Calculated properties

[r2SCAN] MgYSn2 (I4/mmm), (100)-oriented surface, 9.0 Å film: calculated energy gap = 0.00 eV
[SG4] MnP-type PdGe (Pnma): calculated energy gap = 0.00 eV